First-principles data

Task: estimate the r²SCAN result for the (130) facet of Y4SrO6 (space group Cmcm).
Answer: non-dissociative CH4 adsorption energy with the r2SCAN functional -0.18 eV

Task: estimate the r²SCAN result for Sc3Te2Se2 (space group C2/m).
Answer: surface energy for the energetically favored orientation and termination 0.34 J m-2 and work function of the most stable termination of the lowest-energy surface 4.33 eV

Q: What does r²SCAN+rVV10 give for the (110) surface of ScAg2 (space group I4/mmm)?
A: The γ_surf is 1.45 J m-2.

Q: What does r²SCAN+rVV10 give for Ba2SiSe4 (space group P21/m)?
A: The G is 17 GPa and the E-modulus is 43 GPa.

Task: estimate the RPBE result for the (001) facet of stannite-type SnHgCu2Te4 (remark: relaxed again to a volume 10% larger than its try's).
Answer: RPBE-calculated hydrogen adsorption energy ΔE_H* 0.96 eV, OH adsorption energy (RPBE) 1.28 eV and relative adsorption energy Ead(H) − Ead(OH) at the RPBE level -0.33 eV

Q: What does r²SCAN give for Pd4Nb5P4 (space group I4/m)?
A: The αV/3 at 300 K (r2SCAN, full QHA) is 9.4 ×10⁻⁶ K⁻¹ and the r²SCAN fraction of the positive part of CTE(300 K) compensated by modes with γi < 0 is 0.00 %.

Q: What does r²SCAN give for the (100) facet of Bi6O8S (space group C2/m)?
A: The ionisation energy is 4.45 eV.

Task: estimate the r²SCAN result for CeScSi-type TiTbGe (remark: 4f moments left out).
Answer: net magnetic moment μ 0.63 μB/atom